According to r2SCAN+rVV10, SrAgNpTe<sub>3</sub> (P2<sub>1</sub>/m) has a ΔH<sub>f</sub> of -1.27 eV/atom.
According to DFT-r2SCAN, Ca4Ga3Ge (Pmm2) has a ΔH<sub>f</sub> of -0.61 eV/atom.
According to DFT-r2SCAN, CuPtF<sub>6</sub> (P-1) has a ΔH<sub>f</sub> of -1.65 eV/atom.
At the r2SCAN+rVV10 level, TlMnSbSe<sub>3</sub> (P2<sub>1</sub>/m) shows a ΔH<sub>f</sub> of -0.54 eV/atom.
At the r2SCAN+rVV10 level, Rb<sub>6</sub>MoP<sub>4</sub> (P6<sub>3</sub>mc) shows a ΔH<sub>f</sub> of -0.52 eV/atom.
At the DFT-r2SCAN level, CoSnSb (F-43m) shows a ΔH<sub>f</sub> of 0.09 eV/atom.
According to DFT-r2SCAN, NiCoVS<sub>4</sub> (Imma) has a ΔH<sub>f</sub> of -0.73 eV/atom.
At the r2SCAN+U level, Ca<sub>2</sub>FeSbO<sub>6</sub> (I4/m) shows a ΔH<sub>f</sub> of -2.43 eV/atom.
At the DFT-r2SCAN level, FeRhPd2 (Pmmn) shows a ΔH<sub>f</sub> of -0.08 eV/atom.
According to r2SCAN+U, RaSrMnAmO<sub>6</sub> (F-43m) has a ΔH<sub>f</sub> of -2.77 eV/atom.
According to DFT-r2SCAN, Ba<sub>2</sub>Mg<sub>6</sub>Ga<sub>3</sub> (P-62m) has a ΔH<sub>f</sub> of -0.22 eV/atom.
At the DFT-r2SCAN level, Ti<sub>4</sub>SbPN<sub>2</sub> (P-6m2) shows a ΔH<sub>f</sub> of -1.34 eV/atom.
According to r2SCAN+rVV10, Cs<sub>2</sub>Np<sub>2</sub>SeS<sub>3</sub> (P3m1) has a ΔH<sub>f</sub> of -1.90 eV/atom.
According to DFT-r2SCAN, IrCu7Zn4 (P-1) has a ΔH<sub>f</sub> of -0.07 eV/atom.
According to r2SCAN+rVV10, YIn3Cl6 (P21/c) has a ΔH<sub>f</sub> of -1.67 eV/atom.
According to DFT-r2SCAN, Zr<sub>5</sub>PdZn<sub>4</sub> (P4/mmm) has a ΔH<sub>f</sub> of -0.37 eV/atom.